{"compound": "OH-terminated amorphous SiO2 (4.1 OH nm⁻²)", "system": "band of the Si-O stretch of OH bonded to Si (mixed with the bend of OH bonded to Si; motion of the slab's own bonds; the 2nd highest in wavenumber of 3 such; one mode per cell) at the reacting site after the step O-H* + SiMe3Cl → O-SiMe3* + HCl, 1.5 nm² cell", "method": "rev-vdW-DF2", "remark": "such values missed their lab check in r2SCAN+rVV10; one small patch, and a learned potential made the glass; the product may have lower forms", "harmonic frequency [1/cm]": 968}